Computed values

Compound & System & Theory & Remark & log10 of the ratio of the uptake rate on Mo(110) to that on SiO$_{2}$ at 150 °C & log10 of the ratio of the uptake rate on Mo(110) to that on SiO$_{2}$ at 250 °C & log10 of the ratio of the uptake rate on Mo(110) to that on SiO$_{2}$ at 350 °C \\
\hline
bare Mo(110) vs. a-SiO$_{2}$ (4.1 OH/nm²) & initial uptake of HfI4 with no inhibitor, precursor pressure at the surface 10 Pa & transition-state theory on r2SCAN+rVV10 (no better than guessing on published processes) & this method missed its lab check on sticking probabilities; first steps on ideal surfaces, not a film's selectivity; one patch of a glass that a learned potential made; the reference surface relaxed to a lower form; the slab has a lower form; this approach missed its lab check on selectivity; uptake on Mo(110) may be too high & 0.0 & 0.0 & 0.0 \\